Computed values

With r2SCAN on HSE06 geometries, we obtain for a Cu-for-Ge substitution (CuGe) in argutite (GeO2) (charge +1, spin 2, about C2v symmetry, nucleus: Ge with 6 O at 1.82 to 1.98 Å, 2.94 Å from the atom with the most spin, mean of 2 alike) (remark: not a gapped ground state in this method) a ⁷³Ge NQCC (eQV_zz/h) of 19.9 MHz and a net spin within the atom's Voronoi cell of -0.010 electrons.